| Formula | Symmetry | Functional | L* | a* coordinate in CIELAB color space | b* | C*ab |
|---|---|---|---|---|---|---|
| Nb6O | C2/m | r²SCAN | 80 | 2 | 3 | 3 |